Calculations on marcasite-type osmium diantimonide with DFT (r2SCAN) yield a lowest q = 0 optical phonon frequency ν_opt (minus sign if imaginary) of 98.77 cm-1.
With optB88-vdW, we obtain for cubic BaSrZr₂O₆ (Fm3̄m, #225) a lowest q = 0 optical phonon frequency ν_opt (minus sign if imaginary) of -138.9 cm-1.